{"compound": "pristine NiSi(010) in the Pnma setting with b as the smallest lattice parameter", "system": "surface Si atom (bonded to 4 Ni and Si, and to N of the adsorbate; 0.1 Å above the adsorbate-free surface's top heavy atom; one of 2 alike) beside intact adsorbed Hf(NEtMe)4, at a coverage of 0.44/nm²", "method": "RPBE ΔSCF on r²SCAN+rVV10 geometries", "remark": "its lab check passed, but had no case like this; the thin slab distorts; the surface is metastable, as it has a lower form", "Si 2p3/2 binding energy (referenced to the Fermi level, calibrated to one measured line) [eV]": 99.82, "Si 2p3/2 binding energy shift relative to the substrate peak [eV]": 0.15}
{"compound": "bare Ge(100) in the p(2×2) buckled-dimer reconstruction", "system": "Si atom (bonded to 3 Cl and Si) of intact adsorbed Si2Cl6, at a coverage of 0.78/nm²", "method": "PBEsol ΔSCF on r²SCAN+rVV10 geometries", "remark": "its lab check passed, but had no case like this; at best metastable, as a reacted form is lower", "Si 2p3/2 core ionization energy (relative to the vacuum level of the surface with no adsorbate, calibrated using one experimental peak) [eV]": 106.55}
{"compound": "Si(100)-(2×1):H,OH with one of each on every dimer and all OH along the same edge of the row", "system": "surface Si atom (bonded to O and 2 Si, and to F of the adsorbate; 0.7 Å below the adsorbate-free surface's top heavy atom) beside reacted SF4 (split into F2S (with no bond to the surface) and 2 × F (on Si)), at a coverage of 0.85/nm²", "method": "HSE06 ΔSCF on r²SCAN+rVV10 geometries", "remark": "its lab check passed, but had no case like this; the surface is metastable, as it has a lower form; other products may be lower", "Si 2p3/2 core ionization energy (relative to the vacuum level of the surface with no adsorbate, calibrated using one experimental peak) [eV]": 105.71, "Si 2p3/2 binding energy shift relative to the substrate peak [eV]": 2.02}
{"compound": "monoclinic HfO₂(-111) hydroxylated to 2.3 bridged and 2.3 terminal OH groups/nm²", "system": "Si atom (bonded to 2 H and 2 N, and to O of the surface) of intact adsorbed SiH2(NMe2)2, at a coverage of 0.76/nm²", "method": "PBEsol ΔSCF on r²SCAN+rVV10 geometries", "remark": "its lab check passed, but had no case like this; a bond of the surface opens", "Si 2p3/2 core ionization energy (relative to the vacuum level of the surface with no adsorbate, calibrated using one experimental peak) [eV]": 106.02}